First-principles data

near-interfacial V_O defect containing 2 added F atoms, a-HfO2 on a-InGaZn4O7, 2.7 Å from interface 1 on the amorphous InGaZn4O7 side by HSE06 (remark: one site in one model; includes a wider rearrangement of the stack; a lower structure may be missing; not checked against measurements) => binding energy, positive = bound, referenced to 2 separate F interstitial atoms 6.1 Å into the amorphous InGaZn4O7, at EF = EV(a-InGaZn4O7) 2.05 eV, binding energy, positive = bound, referenced to 2 separate F interstitial atoms 6.1 Å into the amorphous InGaZn4O7, at EF = E_mid(a-InGaZn4O7) 2.05 eV, Eb (positive = bound) vs. 2 isolated interstitial F atoms 6.1 Å into a-InGaZn4O7, EF at the CBM of a-InGaZn4O7 2.05 eV